Computed values

[GGA-PBEsol] Cl2 Sr1 [Pnnm, No. 58]: relative permittivity ε_r (electronic contribution, averaged over directions) = 2.652, mean long-wavelength refractive index = 1.629; vs observed: Cl2 Sr1 (Fm-3m): refractive index 1.6; Cl2 Sr1 (fluorite, Fm-3m): electronic permittivity 2.72 (low temperature)
[PBE+D3(BJ)] Bi1 Lu1 O1 S2 [P4/nmm, No. 129], at the lattice parameters of LaOBiS2 (remark: doubtful): relative permittivity ε_r (electronic contribution, averaged over directions) = 13.07, mean long-wavelength refractive index = 3.616
[GGA-PBEsol] wurtzite AlSb, +1.5% (0001) biaxial strain (remark: doubtful): relative permittivity ε_r (electronic contribution, averaged over directions) = 11.96, mean long-wavelength refractive index = 3.458; vs observed: unstrained AlSb (F-43m): electronic permittivity 10.3 (286 K); unstrained AlSb (zincblende, F-43m): refractive index 3.4 (300 K)
[GGA-PBEsol] Au1 C1 N1 S1 [P63mc, No. 186] (remark: doubtful): relative permittivity ε_r (electronic contribution, averaged over directions) = 5.366, mean long-wavelength refractive index = 2.316
[GGA-PBE] zinc-blende GaN: relative permittivity ε_r (electronic contribution, averaged over directions) = 6.156; vs observed: electronic permittivity 5.35 (zinc blende, single crystal, 300 K)
[LDA] niningerite (MgS): relative permittivity ε_r (electronic contribution, averaged over directions) = 5.508, mean long-wavelength refractive index = 2.347, birefringence (n_e − n_o) = 0.000; vs observed: electronic permittivity 5.11 (rock-salt), refractive index 2.27 (halite structure, at 589 nm)
[r²SCAN] O8 Sn1 Ti3 [Immm, No. 71]: relative permittivity ε_r (electronic contribution, averaged over directions) = 6.092, mean long-wavelength refractive index = 2.468
[GGA-PBEsol] Ge1 O4 Ti1 [Cmmm, No. 65], under 2.5 GPa pressure (remark: doubtful): relative permittivity ε_r (electronic contribution, averaged over directions) = 5.941
[GGA-PBE] cubic ZnSe, -1% (111) biaxial strain (remark: doubtful): relative permittivity ε_r (electronic contribution, averaged over directions) = 7.332, mean long-wavelength refractive index = 2.708; vs observed: unstrained ZnSe (F-43m): electronic permittivity 5.7, refractive index 2.4 (at 2500 nm)
[GGA-PBE] I3 Pb1 Tl1 [Pm-3m, No. 221] (remark: doubtful): relative permittivity ε_r (electronic contribution, averaged over directions) = 5.992, mean long-wavelength refractive index = 2.448
[GGA-PBE] TiSiO4 [Cmmm], -0.8% biaxial strain in the (001) plane (remark: doubtful): relative permittivity ε_r (electronic contribution, averaged over directions) = 5.721
[GGA-PBE] double perovskite Sr2MgWO6 [I4/m, No. 87], under 10 GPa pressure: relative permittivity ε_r (electronic contribution, averaged over directions) = 4.399, mean long-wavelength refractive index = 2.097, birefringence (n_e − n_o) = 0.017
[GGA-PBE] Al1 As3 Ga2 [Imm2, No. 44] (remark: doubtful): relative permittivity ε_r (electronic contribution, averaged over directions) = 13.33, mean long-wavelength refractive index = 3.651
[GGA-PBEsol] Al1 In1 N2 [R3m, No. 160] (remark: doubtful): relative permittivity ε_r (electronic contribution, averaged over directions) = 6.651
[GGA-PBEsol] Cd1 S3 Se1 Zn3 [R3m, No. 160], +3% biaxial strain in (0001), no Poisson relaxation (remark: doubtful): relative permittivity ε_r (electronic contribution, averaged over directions) = 6.649, mean long-wavelength refractive index = 2.579
[LDA] α-LiAlO2 [R-3m, No. 166], +2.4% biaxial strain in (0001), no Poisson relaxation: relative permittivity ε_r (electronic contribution, averaged over directions) = 3.156, mean long-wavelength refractive index = 1.776, birefringence (n_e − n_o) = -0.071; vs observed: unstrained LiAlO2 (phase not stated): refractive index 1.6038 (at 589 nm, least principal value)